Calculated properties

We ran SevenNet-0 (machine-learned potential) on a neutral vanadium-site vacancy (v_V) (8-fold site) in V4Mo3Fe in P4/mmm (32-atom cell, from the pure elements) and found that its formation enthalpy is 2.45 eV. We ran optPBE-vdW on a neutral strontium self-interstitial (Sr_i) in SrIr2Zn in R-3m (32-atom cell, from the pure elements) (remark: doubtful: it includes the strain energy of another functional's geometry) and found that its formation enthalpy is 0.67 eV. We ran r²SCAN on a neutral platinum-site vacancy (VPt) (next to 10 Fe and 2 Ni) in Fe8Pt3Ni in Pmmm (48-atom cell, from the pure elements) and found that its formation enthalpy is 3.04 eV. When a neutral S interstitial in Zn7S4Se3 in Cm (28-atom cell, from the pure elements) is calculated with HSE, the formation enthalpy is 2.07 eV. When a neutral gold-site vacancy (VAu) (next to 9 Au and 1 Cu) in SrAu11Cu in P-1 (26-atom cell, from the pure elements) is calculated with r2SCAN+SOC (remark: doubtful: it includes the strain energy of another functional's geometry), the formation enthalpy is 0.78 eV. When a neutral indium-site vacancy (VIn) (next to 4 P) in In2NP in Pmm2 (24-atom cell, from the pure elements) is calculated with r2SCAN+D4 (remark: doubtful: it includes the strain energy of another functional's geometry), the formation enthalpy is 2.61 eV. When neutral antisite tungsten on the molybdenum sublattice (WMo) (site 2 of 3) in WMo3Se2Te6 in Cm (24-atom cell, from the pure elements) is calculated with rVV10, the formation enthalpy is 0.51 eV. We ran PBEsol+D3(BJ) on a neutral indium self-interstitial (In_i) in In2GaAlAs4 in I-42m (40-atom cell, from the pure elements) (remark: doubtful: it includes the strain energy of another functional's geometry) and found that its formation enthalpy is 1.73 eV. When neutral antisite copper on the platinum sublattice (CuPt) in PtCu5 in Cm (36-atom cell, Cu-rich) is calculated with HSE (remark: doubtful: it includes the strain energy of another functional's geometry), the formation enthalpy is -0.14 eV. We ran HSE on a neutral phosphorus-site vacancy (VP) in RbMnP in P4/nmm (24-atom cell, from the pure elements) (remark: doubtful: it includes the strain energy of another functional's geometry) and found that its formation enthalpy is 1.81 eV. When a neutral Sb-on-S antisite in Sb4Te2S in R-3m (28-atom cell, from the pure elements) is calculated with LDA (remark: doubtful: it includes the strain energy of another functional's geometry), the formation enthalpy is 1.01 eV. We ran r²SCAN on a neutral Sb vacancy in BaSrAg2Sb2 in P-3m1 (24-atom cell, from the pure elements) and found that its formation enthalpy is 3.42 eV. When neutral interstitial hydrogen (H_i) in La4Ge3 in I-43d (28-atom cell, La-rich) is calculated with LDA (remark: doubtful: it includes the strain energy of another functional's geometry), the formation enthalpy is -0.51 eV. When a neutral sulfur self-interstitial (S_i) in Ge7S3SeTe3 in P1 (70-atom cell, from the pure elements) is calculated with PET-OMAD-S (machine-learned potential) (remark: doubtful), the formation enthalpy is 0.35 eV. When a neutral gold-site vacancy (VAu) in MgYAu2 in P4/mmm (32-atom cell, from the pure elements) is calculated with GGA-PBEsol, the formation enthalpy is 1.61 eV. When a neutral N interstitial in La3Sb in Pm-3m (32-atom cell, Sb-rich) is calculated with MACE-MPA-0 (machine-learned potential), the formation enthalpy is -2.49 eV. We ran rVV10 on neutral antisite sulfur on the tin sublattice (SSn) in TiSnS2Se2 in P-3m1 (54-atom cell, from the pure elements) and found that its formation enthalpy is 1.42 eV. When a neutral germanium-site vacancy (VGe) in Si3C2Ge in P-4m2 (48-atom cell, from the pure elements) is calculated with r²SCAN (remark: doubtful), the formation enthalpy is -1.40 eV. When a neutral sulfur-site vacancy (VS) (site 1 of 2) in Zn3SSe2 in P3m1 (36-atom cell, from the pure elements) is calculated with BLYP (remark: doubtful: it includes the strain energy of another functional's geometry), the formation enthalpy is 3.63 eV. When a neutral aluminum-site vacancy (VAl) in Ga2AlN2P in P6_3mc (36-atom cell, from the pure elements) is calculated with LDA (remark: doubtful: it includes the strain energy of another functional's geometry), the formation enthalpy is 4.96 eV. We ran optB88-vdW on neutral antisite aluminum on the indium sublattice (AlIn) (site 1 of 2) in In2AlN3 in P6_3mc (48-atom cell, from the pure elements) (remark: doubtful: it includes the strain energy of another functional's geometry) and found that its formation enthalpy is -3.56 eV. When a neutral platinum-site vacancy (VPt) in Zr2PtPdAl2 in P-6m2 (36-atom cell, from the pure elements) is calculated with MS1 (remark: doubtful: it includes the strain energy of another functional's geometry), the formation enthalpy is 3.42 eV. We ran r²SCAN on a neutral Ni vacancy in VMnIrNi in Pmmm (32-atom cell, from the pure elements) (remark: doubtful) and found that its formation enthalpy is 2.22 eV. We ran GGA-PBEsol on a neutral Ba-on-La antisite in BaLaAuTe3 in P21/m (24-atom cell, from the pure elements) (remark: doubtful) and found that its formation enthalpy is 0.94 eV.